HSE06 hybrid DFT run on Sn2Ge6Se3STe4 (Pm) (remark: doubtful: it includes the strain energy of another functional's geometry) finished: ΔE_mix vs. R3m SnGe3Se2Te2 and R3m SnGe3S2Te2 = 0.259 meV atom⁻¹